r2SCAN run on P-doped a-Ni0.50(Si,Ge)0.50/Si0.5Ge0.5 contact sample 4 (dopant on Si site 1, plane 2, coordination: 3 Ge + 1 Si) finished: volume added by the dopant = -1.35 Å³, energy left once the dopant is taken out = 0.0048 eV, volume change left once the dopant is taken out, in size = 0.61 Å³